HSE06 run on (110) K2 Li2 Sn1 Te4 surface (Fmm2, orthorhombic), 8.6 Å film finished: electron affinity (EA) = 3.83 eV